DFT results

| Compound | Space group | Case | Functional | Remark | Result |
|---|---|---|---|---|---|
| Sc2MgGeO5 | P3m1 | - | revTPSS | doubtful: it includes the strain energy of another functional's geometry | ΔHf -2.61 eV atom⁻¹ |
| trigonal BaAlGeH | P3m1 | +1.5% uniaxial strain along [0001], other dimensions held | HSE06@PBE | - | calculated lowest direct band-gap energy E_dir 1.636 eV |
| CuGaTeS | Cc | +2% biaxial strain in the (001) plane, other dimensions held | PET-MAD-S 1.6 (machine-learned potential) | - | elastic strain energy 7.479 meV atom⁻¹; direction-averaged in-plane stress σip (positive for tension) 2.524 GPa |
| SnI3F | Pnma | at 4.5 GPa | r²SCAN+SOC | - | electron effective mass 0.37 m0 |
| monoclinic Ti2Ta2Nb2C3 | C2/m | - | DFT (PBEsol) | - | ΔHf -0.63 eV atom⁻¹ |
| tetragonal MnRh2Sb | - | - | DFT-LDA | - | element-resolved orbital moment for the most magnetic element 0.053 μ_B |
| monoclinic La2Mo4O15 | P2_1/c | -0.5% biaxial strain in the (001) plane | r2SCAN meta-GGA | - | elastic strain energy 0.226 meV atom⁻¹; direction-averaged in-plane stress σip (positive for tension) -0.465 GPa |
| tetragonal Zr4NiGa | P4/mcc | at 6 GPa | r2SCAN meta-GGA | - | relative volume change -4.652 % |